DFT results

- lithium lutetium orthosilicate [#60]: hybrid DFT (HSE06) E_form -3.06 eV/atom
- CONBr [#36]: r2SCAN+rVV10 E_form -0.07 eV/atom